First-principles data

With HSE06, we obtain for the Mo_S–V_S complex with the vacancy across the layer in free-standing monolayer 2H-MoS2 (remark: not checked against measurements) a formation energy of the neutral defect with respect to body-centered cubic molybdenum and α-sulfur of 8.00 eV, a neutral defect formation energy (Mo-rich) of 5.08 eV and a neutral defect formation energy (S-rich) of 10.93 eV.

With harmonic transition-state theory on optB88-vdW//rev-vdW-DF2, we obtain for the decomposition IrI* ⟶ Ir* + I* over Al/Ir-terminated IrAl(110) (remark: the same calculation in rev-vdW-DF2 missed its lab check on barriers) a log10 of the forward rate constant in s⁻¹ at 200 °C of 8.6, a log10 of the forward rate constant in s⁻¹ at 300 °C of 9.3, a log10 of the forward rate constant in s⁻¹ at 400 °C of 9.8 and a log10 of the reverse rate coefficient in s⁻¹ per surface site at 300 °C, for unit coverages of the reacting species of 11.1.

Calculations on the gas-phase reaction Pd(PMe3)4 → Pd(PMe3)3 + PMe3 with ωB97M(2)//PBE0-D3(BJ) (remark: not checked against measurements) yield a bond dissociation enthalpy at 298 K of 94.8 kJ/mol.

Calculations on an S atom (bonded to H and C, and to Ti of the surface) of intact adsorbed MeSH on bare TiN(100) (coverage 0.86 per nm²) with PBEsol ΔSCF on r2SCAN+rVV10 geometries (remark: not checked against measurements) yield a core-level S 2p3/2 binding-energy shift (relative to S bonded to H and C in gaseous MeSH, after adding the adsorbate-free surface's work function) of -2.28 eV.